First-principles data

Q: What does r2SCAN+SOC give for a (101) slab of Mg2Pt (space group I4/mcm, tetragonal) (film 10.5 angstroms in thickness)?
A: The work function Φ is 3.84 eV.

Q: What does r2SCAN+D3(BJ) give for a (110) slab of La2AuP2O (space group C2/m, monoclinic) (film 11.9 angstroms in thickness)?
A: The E_vac − E_VBM is 2.91 eV.

Q: What does r2SCAN+SOC give for neutral Pt_Y in Y2Pt2Bi (space group P4/mbm, tetragonal) (30 atoms/cell)?
A: The D(E) averaged from about 0.4 eV below to about 0.4 eV above E_F is 0.442 states/eV per atom.

Q: What does HSE06 give for a (110) slab of Ba3LaAg4 (space group P4/mmm, tetragonal) (film 8.3 angstroms in thickness)?
A: The work function Φ is 2.49 eV.

Q: What does PET-OMat-S (machine-learned potential) give for Zr2ScIr6Co3 (space group C2/m, monoclinic) (remark: doubtful: the cell and its end members may not have kept one structure)?
A: The ZrIr2Co–ScIr2Co mixing energy (P4/mmm endmembers as reference) is 2.018 meV per atom.

Q: What does HISS give for the (10-10) surface of AuBi2Sb (space group R-3m) (5.0 Å film) (remark: doubtful: it includes the strain energy of another functional's geometry)?
A: The surface energy is 0.20 J/m2.

Task: estimate the r²SCAN result for a neutral Al vacancy (site 2 of 3) in TiCo6Al5 (space group Cmmm) (36-atom cell).
Answer: average outward relaxation of the first-neighbor shell around the defect -0.002 Å and largest displacement magnitude among host-lattice atoms 0.074 Å

Q: What does PBEsol give for neutral Va_Sn (8-fold site) in Co3Sn2S2 (space group R-3m, rhombohedral) (28 atoms/cell)?
A: The average outward relaxation of the first-neighbor shell around the defect is 0.067 Å and the largest displacement magnitude among host-lattice atoms is 0.094 Å.

Task: estimate the HSE06 result for a slab cut parallel to the (0001) plane of Fe (iron) (ca. 8 Å thick, outermost iron exchanged for silver).
Answer: D(E) averaged from about 0.2 eV below to about 0.2 eV above E_F 0.378 states/eV per atom, spin polarization around the Fermi energy -53.19 % and maximum local spin moment 2.908 μ_B

Q: What does BLYP give for the (001) surface of VSn (space group I4/mmm) (22.3 Å film) (remark: doubtful: it includes the strain energy of another functional's geometry)?
A: The surface energy is 0.28 J/m2.

Task: estimate the HSE06+D3(BJ) result for a two-dimensional crystal of MoReS3Se (space group P2/m, monoclinic) (1L).
Answer: calculated band gap E_g 0.00 eV

Q: What does HSE06 give for a (001) slab of YAu2 (space group I4/mmm, tetragonal) (film 17.9 angstroms in thickness)?
A: The work function Φ is 4.65 eV.

Task: estimate the r²SCAN result for a (010) slab of MgPd6Ag5 (space group Cmmm, orthorhombic) (film 12.0 angstroms in thickness) (remark: doubtful).
Answer: D(E) averaged from about 0.2 eV below to about 0.2 eV above E_F 0.354 states/eV per atom

Q: What does HSE06 give for In2VO5 (space group Cmcm)?
A: The calculated band gap E_g is 2.53 eV.

Task: estimate the rVV10 result for neutral S_I (3-fold site) in Sb2SSeI2 (space group Pm, monoclinic) (vs. pure elements, 24 atoms/cell).
Answer: formation energy 1.21 eV

Q: What does HSE06 give for MgPbS2 (space group R-3m, rhombohedral)?
A: The calculated direct gap E_g,dir is 2.017 eV.

Q: What does r²SCAN give for the (100) surface of Cs2HfCl4Br2 (space group C2/m) (12.7 Å film)?
A: The surface energy is 0.12 J/m2.

Q: What does RS-DDH give for Zr_Sr in tetragonal strontium hafnate (space group I4/mcm, tetragonal) (1 of 8 replaced)?
A: The calculated max. energy gap near E_F is 4.160 eV, the calculated gap between the highest occupied and lowest unoccupied levels is 1.752 eV, the net μ_spin per cell is 2 μ_B and the maximum local spin moment is 0.965 μ_B.
In the lab, undoped SrHfO3 (cubic perovskite, Pm-3m) shows a band gap of 6.1 eV.

Q: What does PBEsol give for neutral H_i in MnAuO3 (space group P21/m, monoclinic) (vs. pure elements, 30 atoms/cell) (remark: not the ground state; doubtful: it relaxed to a cell whose proportions differ from the given one's by over 8%)?
A: The formation energy is -0.61 eV.

Task: estimate the PBEsol result for Co8Fe5RuNi2 (space group Fmm2, orthorhombic).
Answer: cell volume per atom 10.8 Å³/atom

Task: estimate the PET-MAD-S 1.6 (machine-learned potential) result for Bi_Te (site 1 of 2) in Pb5S2Te3 (space group C2/m, monoclinic) (1 of 9 replaced).
Answer: substitution energy 1.38 eV

Q: What does r²SCAN give for Pb4CdSeS2Te2 (space group C2/m, monoclinic)?
A: The cell volume per atom is 28.9 Å³/atom.

Q: What does mBEEF give for a (11-20) slab of Ga2Al2NP3 (space group R3m, rhombohedral) (film 7.3 angstroms in thickness)?
A: The E_vac − E_VBM is 5.95 eV.

Task: estimate the HSE06 result for As_O in cubic perovskite strontium titanate (1 of 24 replaced).
Answer: net μ_spin per cell 1 μ_B and maximum local spin moment 0.358 μ_B